DFT (PBEsol) predicts that the band of the antisymmetric C-H stretch of CH2 bonded to two C (mixed with the C-H stretch of CH bonded to two C and Ir; 3 modes per cell) at the reacting site after the step O-H* + Ir(EtCp)(cod) → O-Ir(cod)* + EtCpH (cod = 1,5-cyclooctadiene) on OH-terminated α-cristobalite SiO2(101) with 4.9 single Si-OH groups per nm² (cell covering 1.6 square nanometres) (remark: not checked against measurements; another conformer than in r2SCAN+rVV10; the product may have lower forms) has an IR intensity per cell with the field normal to the surface of 11 km/mol.
HISS gives defect complex of an oxygen vacancy and an added nitrogen atom near the a-HfO2/a-In3GaZn2O8 heterointerface (within non-crystalline In3GaZn2O8, 2.9 Å from interface no. 1) (remark: one site in one model; includes a wider rearrangement of the stack; its depth differs with its charge; the same calculation in HSE06 missed its lab check) a (+4/+3) charge transition level above the VBM of amorphous In3GaZn2O8 of 1.69 eV.